Computed values

HISS+SOC run on In₃Al₂NP₄ (R3m) finished: computed smallest direct gap = 0.625 eV
DFT (r2SCAN) run on NbMo₂Al₉ (Fmmm) finished: volume = 15.2 Å³/atom